First-principles data

r2SCAN+rVV10 gives t-phase HfO2 (P42/nmc) doped with 3.12% Sc (cation-site basis) and 1.56% H (anion-site basis) (fully relaxed Hf31ScO63H supercell, one special quasi-random structure) (remark: this method missed its lab check; functionals disagree widely) an average clamped static dielectric constant of 76.5, a lowest principal clamped static permittivity ε^S of 17.1, an intermediate principal value of the clamped static dielectric tensor of 101.7 and a greatest principal value of the static relative permittivity tensor at zero strain change of 110.6.
DFT (LDA) gives an anatase TiO2 supercell of 8 formula units with 2 Ti replaced by Sc and 1 O vacancy (energetically most favorable arrangement found, stress-free cell (P1), referred to ideal anatase axes with a ≤ b, mechanically clamped single-domain response at 0 K) (remark: the same calculation in r2SCAN+rVV10 missed its lab check; the anatase cell is probably only metastable; the anatase cell is partly reconstructed) an average static dielectric constant of 19.4, a static εr (E ∥ a) of 16.0, a static dielectric constant along b of 20.8 and a c-axis static dielectric constant of 21.2.
r2SCAN+rVV10 predicts that Ca-substituted polar orthorhombic HfO2 with Ca on 3.12% of cation sites and 1.56% of the O sites vacant to compensate it ((111) thin film under +1% biaxial strain, one quasirandom Hf31CaO63 supercell) (remark: not checked against measurements) has an average clamped static dielectric constant of 21.8, a film k value (static, out-of-plane, fixed strain) of 21.3, an average ion-clamped dielectric constant ε∞ of 4.67, an ε11^S (static, a = long axis) of 19.3, a b-axis static k value at fixed strain of 23.2 and a static k value along the polar c axis at fixed strain of 22.8.
DFT (LDA) gives polar orthorhombic (Pca21) ZrO2 with Lu on 12.5% of the cation sites and Nb on 12.5% of the cation sites (stress-free, one quasi-random Zr24Lu4Nb4O64 cell) an average clamped static dielectric constant of 25.6, an ε11^S (static, a = long axis) of 22.4, a b-axis static k value at fixed strain of 28.1 and a static k value along the polar c axis at fixed strain of 26.2.